Q: What does r²SCAN give for AlIn₂Au₄Ca in R3̄m?
A: The interband imaginary permittivity ε″ at 3 eV is 7.3 and the interband imaginary permittivity ε″ at 5 eV is 3.8.

Q: What does r²SCAN give for InCu₃Y₄ in R3̄m?
A: The main component Vzz of the EFG tensor at In is -3.29 ×10²¹ V/m², the electric field gradient asymmetry η at the indium nucleus is 0.00, the modulus of the indium nuclear quadrupole coupling e²Qq/h is 61.4 MHz and the highest ν_NQR(In) is 10.2 MHz.